{"compound": "homogeneous gas reaction in which Ru(CH2CHCH2)2 oxidatively adds CH3OH to afford RuH(CH2CHCH2)2(CH3O)", "method": "transition-state theory with Eckart tunneling on ωB97M-V//ωB97X-D3(BJ)", "remark": "this method missed its lab check on rates; may be far slower at low pressure", "decadic logarithm of the reaction rate constant in cm³ per molecule per second at 100 °C in the high-pressure limit": -19.1, "decadic logarithm of the reaction rate constant in cm³ per molecule per second at 200 °C in the high-pressure limit": -18.2, "decadic logarithm of the reaction rate constant in cm³ per molecule per second at 300 °C in the high-pressure limit": -17.6, "decadic logarithm of the reaction rate constant in cm³ per molecule per second at 400 °C in the high-pressure limit": -17.1}
{"compound": "the gas-phase ligand exchange WBr5 + GeH4 → WHBr4 + GeH3Br", "method": "transition-state theory with Eckart tunneling on ωB97M-V//ωB97X-D3(BJ)", "remark": "not checked against measurements; strong spin-orbit coupling is left out", "decadic logarithm of the reaction rate constant in cm³ per molecule per second at 100 °C in the high-pressure limit": -22.7, "decadic logarithm of the reaction rate constant in cm³ per molecule per second at 200 °C in the high-pressure limit": -20.9, "decadic logarithm of the reaction rate constant in cm³ per molecule per second at 300 °C in the high-pressure limit": -19.6, "decadic logarithm of the reaction rate constant in cm³ per molecule per second at 400 °C in the high-pressure limit": -18.8}
{"compound": "the gas-phase silylation MnCp2 + SiH4 → Mn(SiH3)Cp + CpH", "method": "transition-state theory with Eckart tunneling on PW6B95-D3(BJ)//ωB97X-D3(BJ)", "remark": "not checked against measurements; a ground state's spin is unsure", "decadic logarithm of the reaction rate constant in cm³ per molecule per second at 100 °C in the high-pressure limit": -30.9, "decadic logarithm of the reaction rate constant in cm³ per molecule per second at 200 °C in the high-pressure limit": -27.0, "decadic logarithm of the reaction rate constant in cm³ per molecule per second at 300 °C in the high-pressure limit": -24.4, "decadic logarithm of the reaction rate constant in cm³ per molecule per second at 400 °C in the high-pressure limit": -22.5}
{"compound": "vapor-phase conversion of AlH(CH3)2 and GeH4 into AlH2(CH3) and GeH3CH3 by exchange of ligands", "method": "transition-state theory with Eckart tunneling on ωB97M-V//ωB97X-D3(BJ)", "remark": "not checked against measurements", "decadic logarithm of the reaction rate constant in cm³ per molecule per second at 100 °C in the high-pressure limit": -30.5, "decadic logarithm of the reaction rate constant in cm³ per molecule per second at 200 °C in the high-pressure limit": -26.9, "decadic logarithm of the reaction rate constant in cm³ per molecule per second at 300 °C in the high-pressure limit": -24.6, "decadic logarithm of the reaction rate constant in cm³ per molecule per second at 400 °C in the high-pressure limit": -22.9}
{"compound": "vapor-phase conversion of GaF3 and SiCl4 into GaClF2 and SiCl3F by exchange of ligands", "method": "transition-state theory with Eckart tunneling on ωB97M-V//ωB97X-D3(BJ)", "remark": "not checked against measurements; overstated, as the saddle lies below the reactants", "decadic logarithm of the reaction rate constant in cm³ per molecule per second at 100 °C in the high-pressure limit": -12.9, "decadic logarithm of the reaction rate constant in cm³ per molecule per second at 200 °C in the high-pressure limit": -13.2, "decadic logarithm of the reaction rate constant in cm³ per molecule per second at 300 °C in the high-pressure limit": -13.3, "decadic logarithm of the reaction rate constant in cm³ per molecule per second at 400 °C in the high-pressure limit": -13.4}
{"compound": "the gas-phase protolysis Ta(NH2)Cl4 + NH3 → Ta(NH2)2Cl3 + HCl", "method": "transition-state theory with Eckart tunneling on PW6B95-D3(BJ)//ωB97X-D3(BJ)", "remark": "the same calculation in ωB97M-V missed its lab check on rates", "decadic logarithm of the reaction rate constant in cm³ per molecule per second at 100 °C in the high-pressure limit": -20.8, "decadic logarithm of the reaction rate constant in cm³ per molecule per second at 200 °C in the high-pressure limit": -19.2, "decadic logarithm of the reaction rate constant in cm³ per molecule per second at 300 °C in the high-pressure limit": -18.1, "decadic logarithm of the reaction rate constant in cm³ per molecule per second at 400 °C in the high-pressure limit": -17.3}
{"compound": "gas-phase silylation NbH3Cp2 + SiH4 → NbH2(SiH3)Cp2 + H2", "method": "transition-state theory with Eckart tunneling on ωB97M-V//ωB97X-D3(BJ)", "remark": "not checked against measurements; a lower saddle may exist", "decadic logarithm of the reaction rate constant in cm³ per molecule per second at 100 °C in the high-pressure limit": -42.7, "decadic logarithm of the reaction rate constant in cm³ per molecule per second at 200 °C in the high-pressure limit": -36.6, "decadic logarithm of the reaction rate constant in cm³ per molecule per second at 300 °C in the high-pressure limit": -32.5, "decadic logarithm of the reaction rate constant in cm³ per molecule per second at 400 °C in the high-pressure limit": -29.5}
{"compound": "the gas-phase ligand exchange IrCl(CO)3 + SiH2I2 → IrI(CO)3 + SiH2ClI", "method": "transition-state theory with Eckart tunneling on PW6B95-D3(BJ)//ωB97X-D3(BJ)", "remark": "not checked against measurements", "decadic logarithm of the reaction rate constant in cm³ per molecule per second at 100 °C in the high-pressure limit": -22.6, "decadic logarithm of the reaction rate constant in cm³ per molecule per second at 200 °C in the high-pressure limit": -21.1, "decadic logarithm of the reaction rate constant in cm³ per molecule per second at 300 °C in the high-pressure limit": -20.2, "decadic logarithm of the reaction rate constant in cm³ per molecule per second at 400 °C in the high-pressure limit": -19.5}